Computed values

Crystal	Symmetry	Method	Excess of the least direct gap over the band gap by DD-r2SCANH [eV]
Ba2Ca2Sb2O	I4/mmm, #139	DD-r2SCANH with spin-orbit coupling	0.00
α-NaVO3	-	DD-r2SCANH	0.04